Formula, Space group, Case, Functional, Remark, Isotropic hyperfine constant a(²⁹Si) [MHz], ²⁹Si anisotropic hyperfine parameter b (with A∥ = a + 2b) [MHz]
c-elemental silicon, -, "(As_Si–Se_Si) defect complex, charge 0, spin 1/2, about C3v symmetry, nucleus: Si with 4 Si at 2.34 to 2.36 Å, 5.8 Å from the atom with the most spin, mean of 3 alike", DD-PBE0 on HSE06 geometries, probably depends on the cell's size; the isotropic part lacks core polarization, -17.9, -0.42
4H-carborundum, P6_3mc, "(F_C–Sc_Si) defect complex, 4H polytype, charge -1, spin 1/2, on the hexagonal site of Si and the quasi-cubic site of C, about Cs symmetry, nucleus: Si with 3 C at 1.87 to 1.94 Å, 2.84 Å from the atom with the most spin, mean of 2 alike", DD-PBE0 on HSE06 geometries, the isotropic part lacks core polarization, -235, -25.3